r²SCAN + transition-state theory with r²SCAN vibrations predicts that Al3V in I4/mmm (0.2 at.% excess V, D022 structure) (remark: this method missed its lab check on diffusion in compounds; a lower path may exist) has an Ea(Al, ∥ c, 300 °C) for net transport, non-tracer of 2.85 eV, a log₁₀ of the c-axis Al diffusivity for net mass transport (not the tracer diffusivity) in cm²/s at 100 °C of -39.9, a log₁₀ of the c-axis Al diffusivity for net mass transport (not the tracer diffusivity) in cm²/s at 300 °C of -26.6, a log₁₀ of the c-axis Al diffusivity for net mass transport (not the tracer diffusivity) in cm²/s at 400 °C of -22.9, a pre-exponential factor of the net-transport (non-tracer) diffusion coefficient of Al along the c axis of 0.03 cm²/s and a Va of D_Al parallel to the c-axis (net-transport diffusivity, not tracer) of 1.02 atomic volumes.

PBEsol + transition-state theory with r²SCAN vibrations predicts that tetragonal Ru₂Al₃ in I4/mmm, no. 139 (off-stoichiometric, +0.2 at.% Ru) (remark: the same calculation in r2SCAN missed its lab check on diffusion in compounds; a lower path may exist; uses lower magnetic states in which it wasn't relaxed) has an Ea(Al, ∥ c, 300 °C) for net transport, non-tracer of 3.50 eV, a log₁₀ of the c-axis Al diffusivity for net mass transport (not the tracer diffusivity) in cm²/s at 100 °C of -48.3, a log₁₀ of the c-axis Al diffusivity for net mass transport (not the tracer diffusivity) in cm²/s at 300 °C of -31.8 and a log₁₀ of the c-axis Al diffusivity for net mass transport (not the tracer diffusivity) in cm²/s at 400 °C of -27.2.

PBEsol + transition-state theory with r²SCAN vibrations gives orthorhombic Al₃Ni in Pnma, no. 62 (off-stoichiometric, +0.2 at.% Al) (remark: the same calculation in r2SCAN missed its lab check on diffusion in compounds; leaves out a mechanism that could be faster; a lower path may exist) an Ea(Al, ∥ c, 300 °C) for net transport, non-tracer of 2.29 eV, a log₁₀ of the c-axis Al diffusivity for net mass transport (not the tracer diffusivity) in cm²/s at 100 °C of -30.9, a log₁₀ of the c-axis Al diffusivity for net mass transport (not the tracer diffusivity) in cm²/s at 300 °C of -20.2 and a log₁₀ of the c-axis Al diffusivity for net mass transport (not the tracer diffusivity) in cm²/s at 400 °C of -17.2.

RPBE + transition-state theory with r²SCAN vibrations gives rhombohedral Al₅Mo in R3̄c, no. 167 (off-stoichiometric, +0.2 at.% Mo) (remark: the same calculation in r2SCAN missed its lab check on diffusion in compounds; a lower path may exist) an Ea of Al net-transport diffusivity (not tracer) at 300 °C, ⊥ c of 0.88 eV, a log10[D_Al (cm² s⁻¹)] for net mass transport, not tracer diffusion, at 100 °C, ⊥ c of -14.2, a log10[D_Al (cm² s⁻¹)] for net mass transport, not tracer diffusion, at 300 °C, ⊥ c of -10.1 and a log10[D_Al (cm² s⁻¹)] for net mass transport, not tracer diffusion, at 400 °C, ⊥ c of -9.0.

PBEsol + transition-state theory with r²SCAN vibrations gives hexagonal Al₃Y in P6₃/mmc, no. 194 (ideal stoichiometry) (remark: the same calculation in r2SCAN missed its lab check on diffusion in compounds; a lower path may exist) an Ea(Al, ∥ c, 300 °C) for net transport, non-tracer of 2.43 eV, a log₁₀ of the c-axis Al diffusivity for net mass transport (not the tracer diffusivity) in cm²/s at 100 °C of -33.5, a log₁₀ of the c-axis Al diffusivity for net mass transport (not the tracer diffusivity) in cm²/s at 300 °C of -22.0 and a log₁₀ of the c-axis Al diffusivity for net mass transport (not the tracer diffusivity) in cm²/s at 400 °C of -18.9.

PBEsol + transition-state theory with r²SCAN vibrations gives trigonal Cu₂Al₃ in P3̄m1, no. 164 (off-stoichiometric, +0.2 at.% Cu) (remark: the same calculation in r2SCAN missed its lab check on diffusion in compounds; a lower path may exist) an Ea of Al net-transport diffusivity (not tracer) at 300 °C, ⊥ c of 1.17 eV, a log10[D_Al (cm² s⁻¹)] for net mass transport, not tracer diffusion, at 100 °C, ⊥ c of -17.5, a log10[D_Al (cm² s⁻¹)] for net mass transport, not tracer diffusion, at 300 °C, ⊥ c of -12.2 and a log10[D_Al (cm² s⁻¹)] for net mass transport, not tracer diffusion, at 400 °C, ⊥ c of -10.6.

RPBE + transition-state theory with r²SCAN vibrations gives hexagonal Al₅W in P6₃22, no. 182 (off-stoichiometric, +0.2 at.% Al) (remark: the same calculation in r2SCAN missed its lab check on diffusion in compounds; a lower path may exist) an Ea of Al net-transport diffusivity (not tracer) at 300 °C, ⊥ c of 2.05 eV, a log10[D_Al (cm² s⁻¹)] for net mass transport, not tracer diffusion, at 100 °C, ⊥ c of -28.4, a log10[D_Al (cm² s⁻¹)] for net mass transport, not tracer diffusion, at 300 °C, ⊥ c of -18.8 and a log10[D_Al (cm² s⁻¹)] for net mass transport, not tracer diffusion, at 400 °C, ⊥ c of -16.1.

r²SCAN + transition-state theory with r²SCAN vibrations predicts that CuAl in C2/m (0.2 at.% excess Cu, cell with β = 125°) (remark: this method missed its lab check on diffusion in compounds; leaves out a mechanism that could be faster; a lower path may exist) has an Arrhenius activation energy of the a-axis net-transport diffusion coefficient (not the tracer one) of Al at 300 °C of 1.75 eV, a log₁₀ of the a-axis Al diffusivity for net mass transport (not the tracer diffusivity) in cm²/s at 100 °C of -25.6, a log₁₀ of the a-axis Al diffusivity for net mass transport (not the tracer diffusivity) in cm²/s at 300 °C of -17.3, a log₁₀ of the a-axis Al diffusivity for net mass transport (not the tracer diffusivity) in cm²/s at 400 °C of -15.0, an Arrhenius prefactor of the a-axis net-transport (non-tracer) diffusivity of Al of 0.01 cm²/s and a Va of D_Al parallel to the a-axis (net-transport diffusivity, not tracer) of 0.91 atomic volumes.

RPBE + transition-state theory with r²SCAN vibrations predicts that cubic PdAl in P2₁3, no. 198 (off-stoichiometric, +0.2 at.% Pd) (remark: the same calculation in r2SCAN missed its lab check on diffusion in compounds) has a diffusion activation energy Q of Al for net transport, not tracer diffusion, at 300 °C of 1.77 eV, a log₁₀ of the Al diffusivity for net mass transport (not the tracer diffusivity) in cm²/s at 100 °C of -26.6, a log₁₀ of the Al diffusivity for net mass transport (not the tracer diffusivity) in cm²/s at 300 °C of -18.2 and a log₁₀ of the Al diffusivity for net mass transport (not the tracer diffusivity) in cm²/s at 400 °C of -15.9.

PBEsol + transition-state theory with r²SCAN vibrations gives cubic Al₃Zr in Pm3̄m, no. 221 (off-stoichiometric, +0.2 at.% Al) (remark: the same calculation in r2SCAN missed its lab check on diffusion in compounds; a lower path may exist) a diffusion activation energy Q of Al for net transport, not tracer diffusion, at 300 °C of 1.90 eV, a log₁₀ of the Al diffusivity for net mass transport (not the tracer diffusivity) in cm²/s at 100 °C of -27.1, a log₁₀ of the Al diffusivity for net mass transport (not the tracer diffusivity) in cm²/s at 300 °C of -18.1 and a log₁₀ of the Al diffusivity for net mass transport (not the tracer diffusivity) in cm²/s at 400 °C of -15.7.

r²SCAN + transition-state theory with r²SCAN vibrations predicts that trigonal Pt₂Al₃ in P3̄m1, no. 164 (off-stoichiometric, +0.2 at.% Pt) (remark: this method missed its lab check on diffusion in compounds; a lower path may exist) has an Ea(Al, ∥ c, 300 °C) for net transport, non-tracer of 2.03 eV, a log₁₀ of the c-axis Al diffusivity for net mass transport (not the tracer diffusivity) in cm²/s at 100 °C of -30.7, a log₁₀ of the c-axis Al diffusivity for net mass transport (not the tracer diffusivity) in cm²/s at 300 °C of -21.1, a log₁₀ of the c-axis Al diffusivity for net mass transport (not the tracer diffusivity) in cm²/s at 400 °C of -18.4, a pre-exponential factor of the net-transport (non-tracer) diffusion coefficient of Al along the c axis of 0.0006 cm²/s and a Va of D_Al parallel to the c-axis (net-transport diffusivity, not tracer) of 1.25 atomic volumes.

PBEsol + transition-state theory with r²SCAN vibrations predicts that monoclinic AuAl in P2₁/m, no. 11 (0.2 at% Al above stoichiometry, axes chosen so that β = 92°) (remark: the same calculation in r2SCAN missed its lab check on diffusion in compounds; a lower path may exist) has a Arrhenius activation energy at 300 °C of the net-transport (not tracer) diffusivity of Al (across (100)) of 1.99 eV, a log10 of the net-transport (not tracer) diffusivity of Al in cm²/s at 100 °C (across (100)) of -26.7, a log10 of the net-transport (not tracer) diffusivity of Al in cm²/s at 300 °C (across (100)) of -17.5 and a log10 of the net-transport (not tracer) diffusivity of Al in cm²/s at 400 °C (across (100)) of -14.9.